Computed values

At the PBEsol on HSE06 geometries level, tungsten substituting for silicon in 4H-carborundum (4H polytype, charge -1, spin 3/2, on the hexagonal site of Si, about C3v symmetry, nucleus: C with 4 Si at 1.88 to 1.91 Å, 4.74 Å from the atom with the most spin, mean of 3 alike) (remark: a mean over unlike nuclei or directions) shows an isotropic ¹³C hyperfine coupling a of 11.6 MHz, an axial ¹³C hyperfine coupling b (A∥ = a + 2b) of 0.53 MHz and a net spin on the atom (in its Voronoi cell) of 0.021 electrons.